Simulation summary

Crystal, Space group, Case, Method, Remark, Result, experimental value
HfGeW₂O₁₀, "Pmm2, No. 25", -1% biaxial strain in the (001) plane, DFT-PBEsol, -, lattice constant a 3.697 angstrom; lattice constant b 7.300 angstrom; c-axis length 6.407 angstrom; density 7.480 g cm⁻³; mean NN distance 1.843 angstrom; minimum first-shell distance around Ge 1.778 angstrom, -
ordered GaTe₀.₅Se₀.₅, -, "2D slab, +2% uniaxial strain in its plane, at right angles to a shortest lattice vector, other dimensions held", HSE06@PBE, doubtful, IP 5.95 eV, -
Ba₄MgZr₅O₁₅, "Cmmm, No. 65", -, DFT-PBE, -, average volume per atom 14.8 Å³/atom, -
TiV, "Cmmm, No. 65", on the lattice of TiNb, LDA+SOC, -, density of states at the Fermi energy 2.523 states/eV per atom; mean magnitude of the group velocity on the Fermi surface 2.500 10⁵ m/s; maximum local spin moment 0.000 μ_B, -
MgPbGe₂N₄, "Cm, No. 8", at 8 GPa, PBE0@PBE, -, calculated band gap 2.50 eV, -
ordered Sn₀.₅Ge₀.₅Se, "Cmc2₁, No. 36", -, rev-vdW-DF2, -, average volume per atom 25.7 Å³/atom, -
zircon GdVO₄, -, "+2% biaxial strain in the (110) plane, other dimensions held", PET-OMat-S (machine-learned potential), -, total energy per atom referenced to zero strain 9.680 meV per atom; ⟨σ_∥⟩ (tension positive) 5.246 GPa, -
Co₂OSeI₂, "P4mm, No. 99", -, DFT-PBE, -, average volume per atom 22.3 Å³/atom, -
HgIn2S4, P-42m, -, DFT-PBE, doubtful, reciprocal of the direction-averaged inverse hole effective mass 0.454 m_e, -
BaSrZnO₃, "Imm2, No. 44", -, DFT-PBE, doubtful: it includes the strain energy of another functional's geometry, enthalpy of formation -2.11 eV atom⁻¹, -
Bi₃SbSe₆, -, 2D slab, rSCAN, -, calculated band gap 1.00 eV, -
LaYTe₆, "Amm2, No. 38", -, PBE+D3(BJ), -, lattice constant a 4.329 angstrom; lattice constant b 4.327 angstrom; c-axis length 25.67 angstrom; density 6.860 g cm⁻³; mean NN distance 3.128 angstrom; minimum first-shell distance around Te 3.061 angstrom, -
CuBiF₄, "R3̄m, No. 166", -, DFT-r2SCAN, -, m_e* 0.90 m_e, -
Pb6C5Ge, R3, -, PET-MAD-S 1.6 (machine-learned potential), -, enthalpy of formation 1.30 eV atom⁻¹, -
ordered Si₀.₅Ge₀.₅, "R3̄m, No. 166", -1% biaxial strain in the (0001) plane, Tersoff (force field), -, lowest zone-center optical phonon frequency (negative if imaginary) 127.8 cm⁻¹, -
InSe, -, sheet, LAK, -, calculated band gap 1.82 eV, -
Zn₂SO, "Cm, No. 8", -, DFT-PBEsol, -, average volume per atom 15.1 Å³/atom, -
ordered Sc₀.₅Al₀.₅N, "Fd3̄m, No. 227", -, DFT (LDA), -, calculated band gap 0.73 eV, -
ordered Cd₀.₅Hg₀.₅S₀.₅Se₀.₅, "Pmm2, No. 25", -, DFT-PBEsol, -, density 6.576 g cm⁻³; mean NN distance 2.563 angstrom; lattice constant a 4.230 angstrom; lattice constant b 4.236 angstrom; c-axis length 5.976 angstrom; average distance from the Hg site to its 4 nearest neighbors 2.606 angstrom, -
ordered Hf₀.₅Zr₀.₅SSe, "P1, No. 1", P1 order with 50% unlike pairs, DFT-PBEsol, -, relative energy taking the C2 atomic ordering with 67% unlike-species pairs as zero -0.016 meV per atom, -
monoclinic ZrO₂, "P2₁/c, No. 14", -1.5% biaxial strain in the (001) plane, rigid-ion Morse (force field), -, total energy per atom referenced to zero strain 9.039 meV per atom; ⟨σ_∥⟩ (tension positive) -7.967 GPa, -
LuBaPI₂, "P6̄m2, No. 187", at 6 GPa, r2SCAN+rVV10, -, m_e* 1.21 m_e, -
TaTi₃Si₃Ge, "Pm, No. 6", +3.6% shear strain between [100] and [010], optB88-vdW, -, average DOS within approximately ±0.2 eV of the Fermi level 0.609 states/eV per atom; total energy per atom referenced to zero strain 3.113 meV per atom; shearing stress (τ) 1.621 GPa, -
MoWO5, Amm2, -, vdW-DF-cx, -, magnetization M 0.12 μ_B/atom, -
Au₃P, "P3̄m1, No. 164", -, DFT-PBEsol, -, average DOS within approximately ±0.2 eV of the Fermi level 0.301 states/eV per atom, -
GaAs, -, -, DFT-PBEsol, -, calculated band gap 0.42 eV, "band gap = 1.42 eV (298 K, direct)"
TaNbAsP, Imm2, -1.2% biaxial strain in the (010) plane, optB86b-vdW, -, average DOS within approximately ±0.2 eV of the Fermi level 0.170 states/eV per atom; mean magnitude of the group velocity on the Fermi surface 3.473 10⁵ m/s; total energy per atom referenced to zero strain 4.056 meV per atom; ⟨σ_∥⟩ (tension positive) -3.294 GPa, -
CsCo₃F₁₀, "Pma2, No. 28", -, DFT-r2SCAN, -, maximum local spin moment 3.170 μ_B, -
Bi₅SbSeTe₈, -, "2D slab, -1% biaxial strain in its plane", revPBE+D3(BJ), -, E_vac − E_CBM 4.31 eV, -
Gd₂CoGa₄Al₄, "P4/mmm, No. 123", +3.6% shear strain between [110] and [001], DFT-PBE, -, mean NN distance 2.721 angstrom; minimum first-shell distance around Co 2.462 angstrom; first-shell Co bond distance (max.) 2.520 angstrom, -
ZnSnS3, P3m1, started as Cm, HSE06@PBE, -, calculated minimum direct band gap 1.953 eV, -
SnGe, P63mc, -, PET-OMat-S (machine-learned potential), -, bulk modulus B 45 GPa, -